Calculated properties

Calculations on a Br atom (bonded to Si, and to Hf of the surface) of intact adsorbed SiBr4 on amorphous HfO₂ with 6.7 OH groups/nm² (coverage 0.84 × 10¹⁴ cm⁻²) with PBEsol ΔSCF on r²SCAN+rVV10 geometries (remark: not checked against measurements; one small patch, and a learned potential made the glass; at best metastable, as a reacted form is lower) yield a Br 3d5/2 core-level shift (CLS) from the line of Br bound to Si in gas-phase SiBr₄ of -3.31 eV.
With CCSD(T)//ωB97X-D3(BJ), we obtain for the gas-phase protolysis RuF5 + HBr → RuBrF4 + HF (remark: the same calculation in ωB97M-V missed its lab check on activation energies; its basis overbinds saddles with such heavy atoms, so the barrier is probably too low) an enthalpic barrier on the quartet potential energy surface at 298 K with respect to infinitely separated reactants of -62.5 kJ/mol.
With r2SCAN, we obtain for Cl at the asymmetric 35.4° grain boundary (1 -4 1)/(-11 -4 5) (Σ27) in L12 Al3Sc (minimum-energy arrangement found, solute density 1.88 atoms nm⁻²) (remark: not checked against measurements; the solute changed the boundary's structure; counted from an added atom in the bulk, though it's lower there on a host's site; a lower structure may exist) a segregation energy from an interstitial site in bulk Al3Sc (negative if bound) (mean per solute atom) of -4.73 eV.
With PBEsol on HSE06 geometries, we obtain for tantalum at an interstitial site (Taᵢ) in α-aluminum(III) oxide (charge +1, spin 1, about S6 symmetry, nucleus: O with 4 Al at 1.87 to 2.23 Å and 1 Ta at 2.15 Å, 2.15 Å from the atom with the most spin, mean of 6 alike) a Fermi contact hyperfine coupling a_iso of ¹⁷O of 1.62 MHz, a ¹⁷O dipolar hyperfine coupling T (A∥ = a_iso + 2T) of 2.39 MHz, a ¹⁷O quadrupolar coupling constant CQ of -1.37 MHz and an atomic spin population (Voronoi partitioning) of 0.088 electrons.
With DD-RSH-CAM, we obtain for Sr on Si's site in Si2CN4 (Aea2) a distance between Sr and its nearest neighbor N in the +4 charge state of 2.54 Å, a Sr displacement from the ideal lattice site, charge state +4 of 3.15 Å, a distance between Sr and its nearest neighbor N in the +2 charge state of 2.44 Å, a Sr displacement from the ideal lattice site, charge state +2 of 2.53 Å, a distance between Sr and its nearest neighbor N in the 0 charge state of 2.39 Å and a Sr displacement from the ideal lattice site, charge state 0 of 1.43 Å.
With r2SCAN, we obtain for an O atom (bonded to 4 Zn; 2.61 Å from the defect) at interstitial H (charge -1; as H on metal; nearest metals Zn at 1.6 Å, Zn at 2.0 Å, Zn at 2.7 Å, Zn at 2.9 Å and Zn at 3.0 Å) in amorphous gallium zinc oxide with an atomic Ga:Zn ratio of 1:2 (remark: not checked against measurements; a learned potential made the glass; usually not the lowest form at this charge; includes a lasting rearrangement of the glass; without the cell's charged background, about 0.2 eV higher per unit of positive charge; with the core hole its sign may differ) an initial-state O 1s core-level binding energy shift relative to the O average in the defect-free film of -0.21 eV and an O 1s BE shift (initial state only, same atom, defective minus pristine) of 0.10 eV.
With binary-encounter-Bethe (BEB) theory on G0W0 levels//ωB97X-D3(BJ), we obtain for gaseous SnF4(AsH3) (name: (arsine)tetrafluorotin) (remark: not checked against measurements) an electron-impact ionization rate constant (Maxwellian EEDF, Te = 2 eV) of 6.8e-17 m³/s, an electron-impact ionization rate constant (Maxwellian EEDF, Te = 3 eV) of 9.3e-16 m³/s, an electron-impact ionization rate constant (Maxwellian EEDF, Te = 5 eV) of 9.1e-15 m³/s and an electron-impact ionization rate constant (Maxwellian EEDF, Te = 10 eV) of 6.3e-14 m³/s.
Calculations on Si–O bond cleavage in Si(OH)₂F-OSiH₃ (a cluster model of SiO₂) by H₃PO₄ in aqueous solution (cluster-continuum, 1 added explicit waters, etchant at 1 M, addition–elimination via an adduct) with ωB97M-V/SMD//B3LYP-D4 (remark: this method missed its lab check) yield a Gibbs free energy of association of the separated reactants into the reactant complex at 25 °C of 11.9 kJ/mol, a ΔG‡(TS1) vs. separated reactants (Si–O formation, 25 °C) of 28.6 kJ/mol, a relative Gibbs energy of intermediate 1 (adduct, 25 °C, separated reactants = 0) of 24.0 kJ/mol, a ΔG‡(TS2, H transfer) measured from the separated reactants at 25 °C of 57.5 kJ/mol, a second-intermediate free energy referenced to the free reactants (adduct, 25 °C) of 53.0 kJ/mol and a relative Gibbs energy of the post-reaction complex (25 °C, separated reactants as zero) of 28.7 kJ/mol.
Calculations on an unsupported 6-cation-layer Hf₀.₅Zr₀.₅O₂ (100) slab cleaved from the antipolar Pbca phase (indexing cell: 10.0 × 5.2 × 5.1 Å, cation order: alternating Hf/Zr planes, HCl coverage: 1 per 27 Å² cell on each face) with one-shot HSE06 on r²SCAN+rVV10 orbitals and geometries (remark: not checked against measurements; the bare film is only metastable) yield an adsorption energy per HCl relative to the bare film (negative if favorable) of -1.862 eV.
With DD-PBE0 on HSE06 geometries, we obtain for substitutional mercury on the silicon site (HgSi) in β-trisilicon tetranitride (charge -3, spin 1/2, about Cs symmetry, nucleus: N with 3 Si at 1.74 to 1.76 Å, 3.15 Å from the atom with the most spin) (remark: this charge is never the stable one) a ¹⁴N isotropic hyperfine coupling constant of 6.33 MHz, a dipolar hyperfine coupling T of ¹⁴N (A∥ = A_iso + 2T) of 2.07 MHz, an e²Qq/h (¹⁴N) of -2.51 MHz and an atomic spin population (Voronoi partitioning) of 0.052 electrons.
Calculations on La/W co-doped tetragonal ZrO₂ (P42/nmc) with 12.5% La and 6.25% W on the cation sites (fully relaxed, single Zr₂₆La₄W₂O₆₄ SQS) with r2SCAN (remark: the same calculation in r2SCAN+rVV10 missed its lab check; the tetragonal cell is distorted, and is tetragonal only on average; the cell is held, and may deform if free; functionals disagree widely) yield a ⟨ε^S⟩, static relative permittivity of 43.5, a smallest eigenvalue of the static εr tensor at zero strain change of 22.6, a median principal value of the static relative permittivity tensor, constant strain of 47.5 and an ε_max^S (static, largest principal value) of 60.3.
Calculations on a free-standing 0.67 nm thick (10-11) film of Ti (P63/mmc) (6 atomic layers, both faces Ti-terminated and cut 0.37 Å above the next layer, 300 K, current along [1-210]) with RPBE on rescaled r²SCAN geometries (remark: not checked against measurements; functionals differ widely on its moments) yield a width-normalized ballistic conductance of 5.38 G₀/nm, a ballistic conductance per unit area of 0.616 ×10¹⁵ S/m², a ballistic conductance per area normalized to the bulk value of 0.994, a (σ/τ)/(σ/τ)_bulk at equal constant τ of 0.550 and a ballistic conductance fraction max(G↑, G↓)/(G↑ + G↓) of 50 %.
With rev-vdW-DF2 with spin-orbit coupling, we obtain for monolayer GaSe-type AlSe on a polar monolayer of CuInP2Se6 (√3×√3 on 1×1 cells, rotated by 30°, the polar layer strained to fit, the polar layer's dipole away from GaSe-type AlSe, which lies on its side without the Cu) (remark: not checked against measurements) an E_VBM − E_vac,above at Γ in the folded supercell BZ of -5.846 eV, a layer-resolved VBM weight (layer 1, numbered bottom to top) of 100 %, a layer-resolved VBM weight (layer 2, numbered bottom to top) of 0.00 %, a conduction band edge Ec at the supercell Γ point with respect to the vacuum above the slab of -5.019 eV, a layer 1 contribution to the CBM (layers counted from the bottom) of 97 % and a layer 2 contribution to the CBM (layers counted from the bottom) of 3 %.
Calculations on the reaction O-H* + AlMe3 → O-AlMe2* + CH4 (first ligand exchange) on La₂O₃ (0001) (hexagonal, hydroxylated, 10.0 OH/nm²) (1.20 nm² simulation cell) with rev-vdW-DF2//r²SCAN+rVV10 (remark: r2SCAN+rVV10 missed its lab check on barriers; other bonds change too) yield an activation energy of the reverse reaction starting from the adsorbed products of 1.91 eV.
With r2SCAN, we obtain for an O atom (bonded to 4 Zn; 2.66 Å from the defect) at an O vacancy holding one H (charge -1; as H on metal; the missing O was bonded to 1 In and 2 Zn; nearest metals Zn at 1.6 Å, Zn at 1.8 Å, In at 1.8 Å, In at 2.8 Å and Zn at 2.8 Å) in amorphous In-Ga-Zn oxide (In:Ga:Zn = 1:1:4) (remark: such values missed their lab check; a learned potential made the glass; metals trap two of the electrons, and in HSE06 such forms are almost never as stable as charge +1) a C_Q (e²qQ/h) of ¹⁷O of 1.97 MHz and a quadrupole asymmetry parameter η of 0.22.
With optB88-vdW//rev-vdW-DF2, we obtain for Rh(cod)Cp adsorbed on Rh(211) precovered with 1.1 (Cp) per nm² (1.78 nm² cell, cod: 1,5-cyclooctadiene) (remark: the same calculation in rev-vdW-DF2 missed its lab check on clean surfaces) a formation energy (against Rh(cod)Cp(g)) of -2.54 eV and an adsorption energy difference from the bare surface (positive if weaker) of 0.53 eV.
Calculations on F on O's site next to La on Zr's site in ZrSiO4 (I41/amd) (charge +1, spin 1/2, about C1 symmetry, nucleus: Zr with 8 O at 2.05 to 2.31 Å, 2.11 Å from the atom with the most spin) with r²SCAN on HSE06 geometries (remark: the defect's images may have set the spin's place; the isotropic part lacks core polarization; in a test radical the isotropic part was over 25% off the all-electron value) yield a Zr-91 spin-dipolar hyperfine constant A_dip (A∥ = A_iso + 2A_dip) of 0.43 MHz.
With ωB97X-D3(BJ), we obtain for gaseous Te(NHMe)(NEtMe)⁺ (doublet, cation of: (ethylmethylamido)(methylamido)tellurium) (remark: the ion is at best metastable) a stockholder (Hirshfeld) charge on Te of 0.56 e, a Hirshfeld charge on the methylamide ligand of 0.08 e, a NMeEt ligand charge (Hirshfeld) of 0.36 e, a net Hirshfeld spin population at the Te site of 0.41, a Hirshfeld spin density on the methylamido group of 0.03 and a Hirshfeld spin population of the ethylmethylamido group of 0.56.
With ωB97X-D3(BJ), we obtain for the formation of RhH(Me-amd)Br(CO) from Rh(Me-amd)(CO) and HBr by gas-phase oxidative addition (Me-amd: N,N'-dimethylacetamidinate) a Hirshfeld charge of the rhodium atom in the product of 0.38 e.
Calculations on substitutional ruthenium on the iridium site (RuIr) in iridium monosilicide (Pnma) (element-rich limits at μi = μi(pure element) or where a vacancy formation energy reaches zero, other compounds neglected) with optB86b-vdW on r²SCAN geometries (remark: not checked against measurements) yield a heat of solution of bulk ruthenium at the Ir-rich limit of 0.37 eV and a heat of solution of bulk ruthenium at the Si-rich limit of -0.93 eV.
Calculations on Pca2_1 Hf₀.₅Zr₀.₅O₂:(Al,Gd) with 3.12% Al and 3.12% Gd on the cation sublattice and 1.56% charge-compensating V_O on the O sublattice (zero stress, one Hf₁₅Zr₁₅AlGdO₆₃ SQS supercell, best unconstrained minimum-energy path found for switching 32 f.u.) with r²SCAN+rVV10 (remark: not checked against measurements) yield an energy barrier to polarisation reversal, ΔEb of 25.2 meV per formula unit.
With rev-vdW-DF2, we obtain for NiCl on Ni-terminated δ-Ni₂Si(100) (b < a < c setting) with 3.8 N(CH₃)₂ nm⁻² preadsorbed (periodic surface cell of 1.05 square nanometres) (remark: this method missed its lab check on clean surfaces; the layer rearranges into a higher form than its reference, and a lower one may exist) a formation energy with Ni(s), HCl(g) and H₂(g) as reference states of -1.21 eV and an adsorption energy difference from the bare surface (positive if weaker) of 0.14 eV.
With optB88-vdW//rev-vdW-DF2, we obtain for HCOOH* on hfac-precovered Ir(111) (1.9 hfac/nm²) (1.61 nm² cell, hfac: hexafluoroacetylacetonate) (remark: the same calculation in rev-vdW-DF2 missed its lab check on clean surfaces) an adsorption energy (negative values indicate binding) of -0.85 eV.
Calculations on the gas-phase ligand exchange Ru(C2H5)Cp(CO)2 + Al(CH3)3 → Ru(C2H5)(CH3)(CO)2 + Al(CH3)2Cp with PW6B95-D3(BJ)//ωB97X-D3(BJ) (ωB97X-V for some structures) (remark: not checked against measurements; DFT didn't confirm the whole path) yield a TS enthalpy at 298 K relative to separated reactants (singlet pathway, step 1 of 2) of 102.1 kJ/mol.
With PBEsol, we obtain for a CaTiO₃-based perovskite alloy with 1 Na on the Ca sublattice and 1 Nb on the Ti sublattice per 8 formula units (SG P1, 1 SQS cell, unstressed, pc axes a ≤ b ≤ c) (remark: not checked against measurements) an a-axis length of 3.808 Å, a b of 3.814 Å, a unit cell parameter c of 3.830 Å and a formula-unit volume of 55.63 Å3.
Calculations on a substitutional iridium impurity (IrC) in diamond (carbon) (charge 0, spin 1/2, about C3v symmetry, nucleus: Ir with 12 C at 1.84 to 2.58 Å, part of the defect and with the most spin) with HSE06 (remark: transition-metal guests' couplings missed their lab check; the orbital term is left out, and may be large; the isotropic part lacks core polarization; in a test radical the isotropic part was over 25% off the all-electron value) yield an anisotropic ¹⁹³Ir hyperfine constant b (A∥ = a + 2b) of 52.9 MHz.
Calculations on a Ga atom (neighbours O at 1.82, 1.85 and 1.94 Å; H at 1.63 Å; nearest metal Ga at 2.92 Å; 1.63 Å from the defect) at an O vacancy holding two H (charge 0; as two H on metals; the missing O was bonded to 2 Ga and 1 Zn; nearest metals Ga at 1.8 Å, Zn at 2.0 Å, Zn at 3.0 Å, Zn at 3.1 Å and Ga at 3.2 Å) in amorphous Ga-Zn oxide (Ga:Zn = 1:1) with HSE06 ΔSCF on r²SCAN geometries (remark: not checked against measurements; a learned potential made the glass; includes a lasting rearrangement of the glass) yield a XPS chemical shift ΔEb of the Ga 2p level relative to its mean in the defect-free film of 0.08 eV.
With HISS, we obtain for an O vacancy near the interface of HfO2/SiO2 on Si(001) (model 2) (d = 3.1 Å on the amorphous HfO₂ side of interface 3 (second SiO₂/HfO₂ interface), coordinated by 3 Hf) (remark: one site in one model; a nearby site is lower; a lower state of another sort isn't counted; includes a wider rearrangement of the stack; not converged with the cell's size; a lower structure may be missing; the same calculation in HSE06 missed its lab check) an effective correlation energy U_eff at charge state +1 of 0.54 eV.
With r²SCAN on r²SCAN+rVV10 geometries, we obtain for a C atom (bonded to 3 H and N; 2.6 Å above the adsorbate-free surface's top heavy atom; one of 5 alike) of intact adsorbed HfCp(NMe2)3 on pristine (010) facet of β-phase Ga₂O₃ (coverage 0.73 × 10¹⁴ cm⁻²) (remark: the surface is metastable, as it has a lower form; partly dissociated, with a bond stretched by over 18%; a bond of the surface opens) a ground-state partial charge on C from Bader analysis of 0.28 e, a q_Bader(C) with the core hole (hole charge included) of -0.82 e, a screening electrons gained by the adsorbate with the core hole (Bader count, which overstates charge transfer) of 0.19 and a spread of initial-state C 1s binding-energy shifts over like sites (maximum minus minimum) of 0.74 eV.
With HSE06-D3(BJ)//r²SCAN+rVV10, we obtain for the etch step *AsH + HF(g) → F (on 1 In) + *AsH-H (HF splitting its H-F bond; once the site has reacted with 1 HF) on bare (110)-oriented InAs substrate (lateral cell size: 1.57 nm²) (remark: its k-points omit Γ, so the gap may be too wide; the saddle covers only a later part of the step) a theoretical electronic gap of the thin slab model at the TS geometry, counting surface states of 2.03 eV.
Calculations on the protonolysis reaction SiH₂ClF(g) + HF(g) → SiH₂F₂(g) + HCl(g) with PW6B95-D3(BJ)//ωB97X-D3(BJ) yield a ΔH of reaction at 298 K of -48.9 kJ/mol.
Calculations on an O atom (neighbours Ga at 1.94 Å (which has 3 O), Ga at 1.94 Å (5 O), In at 2.12 Å (6 O); 3.54 Å from the defect) at an O vacancy (charge 0; the missing O was bonded to 3 Ga; nearest metals Ga at 1.9 Å, Ga at 2.2 Å, Ga at 2.4 Å, Ga at 2.6 Å and Ga at 3.9 Å) in amorphous indium gallium oxide with an atomic In:Ga ratio of 1:5 with r²SCAN ΔSCF (remark: not checked against measurements; a learned potential made the glass) yield a XPS chemical shift ΔEb of the O 1s level relative to its mean in the defect-free film of -1.04 eV.